First-principles data

| crystal | space group | system | method | remark | result |
|---|---|---|---|---|---|
| NiTa2Cl12 | P-1 | -1.2% uniaxial strain along [100] | r2SCAN+rVV10 | doubtful | me* 3.90 m_e |
| Fe7 Nb6 | R-3m | at 2 GPa | MEAM (force field) | - | average volume per atom 14 Å³/atom |
| Mo1 O6 Ta1 V2 | R3 | -1.6% biaxial strain in the (0001) plane | DFT-LDA | doubtful: the cells may differ in a second way, such as a distortion that only some of them made, so their differences needn't come from the stated change | magnetization M 0.3 μB per atom |
| Bi2 O1 Se1 Sr5 | P4/mmm | - | SG4 | - | directionally averaged hole effective mass (harmonic mean) 0.155 m_e; polycrystalline shear modulus in the Voigt-Reuss-Hill approximation 26.31 GPa; VRH-averaged elastic modulus E 64.94 GPa; C11 82.65 GPa; C12 19.70 GPa |
| Rb1 S1 Sc1 Se1 | R3m | on the lattice of KScSSe | HSE | - | average nearest-neighbour interatomic distance 2.781 Å; average distance from the Rb site to its 6 nearest neighbors 3.233 Å |
| Al1 Ir2 Zn1 | Fm-3m | - | rVV10 | doubtful | density of electronic states g(E) within roughly 0.4 eV on either side of the Fermi level 0.267 states/eV per atom |
| HfRhPtZn | I-4m2 | - | HSE | - | density of electronic states g(E) within roughly 0.2 eV on either side of the Fermi level 0.224 states/eV per atom; mean Fermi velocity ⟨vF⟩ 9.158 10⁵ m/s |
| MgZn3Se3Te | Amm2 | - | r2SCAN-L | - | ΔHf -0.9 eV/atom |
| As1 C2 Se1 Y4 | P2/m | - | GGA-PBEsol | - | lowest Γ-point phonon frequency excluding acoustic modes (imaginary reported as negative) 114.8 cm^-1 |
| N2 Sc1 Y1 | C2/m | -1.5% uniaxial strain along [010] | r²SCAN | - | calculated energy band gap 0.4 eV |
| Au2CoSn | F-43m | - | rev-vdW-DF2 | - | density of electronic states g(E) within roughly 0.2 eV on either side of the Fermi level 0.864 states/eV per atom; mean Fermi velocity ⟨vF⟩ 3.513 10⁵ m/s; spin polarization near the Fermi level -51.37 %; maximum local spin moment 1.242 Bohr magnetons |
| Ca3Cu2Hg2P4 | P-3m1 | - | GGA-PBEsol | - | C44 25.81 GPa; Poisson's ratio from the Hill-averaged bulk and shear moduli 0.278; longitudinal sound velocity vl (polycrystalline) 4.481 km/s; transverse sound velocity vt of the polycrystalline aggregate 2.487 km/s; Debye temperature ΘD from the average sound velocity 305.3 K |